Calculated properties

We ran PBE on silicon-site antimony (Sb_Si) (site 1 of 5) in ordered Ge0.375Si0.625 (space group P3m1) (under -3% of biaxial strain in the (0001) plane, 1 in 20) and found that its ΔE_sub is 1.2 eV.

When magnesium-site iron (Fe_Mg) in ordered Mg0.5Zn0.5Se (space group P-4m2) (1 in 8) is calculated with PBE, the ΔE_sub is 2.6 eV.